DFT results

When CoPdTe2Se2 in P2/m is calculated with DFT-PBEsol, the mean bond length between the Co site and its 6 nearest neighbours is 2.413 angstrom.